Simulation summary

Task: estimate the LDA result for a sheet of Pt3SeS5 (Cm) (1 layer) (remark: doubtful).
Answer: ionization energy 6.25 eV

Q: What does PET-OMAD-S (machine-learned potential) give for In2Y3Sr (Pmc21, orthorhombic)?
A: The formation energy is -0.38 eV/atom.

Q: What does GGA-PBEsol give for a (0 1 0) slab of SrBa2S3 (Immm, orthorhombic) (d_slab = 9.3 Å)?
A: The surface energy is 0.37 J/m2.

Task: estimate the r2SCAN+D3(BJ) result for a 2D sheet of Mo3W2S6Se4 (Cm, monoclinic) (2L).
Answer: mean electron effective mass 0.48 m_e

Task: estimate the r2SCAN+rVV10 result for the (100) surface of LiO3 (Imm2) (6.8 Å film).
Answer: work function 5.15 eV

Q: What does GGA-PBEsol give for the (001) surface of ZnTiO3 (P-1) (10.0 Å film)?
A: The surface energy is 0.58 J/m2.

Task: estimate the GGA-PBEsol result for a neutral missing potassium atom (VK) (13-fold site) in Na2K2SSe (P4mm, tetragonal) (24 atoms/cell).
Answer: calculated widest gap near the Fermi level 2.299 eV and calculated gap between filled and empty levels 0.000 eV

Q: What does SCAN+rVV10 give for Ga4Ti2Ca (I4/mmm, tetragonal)?
A: The density of states within about 0.4 eV of the Fermi level is 0.720 states/eV per atom.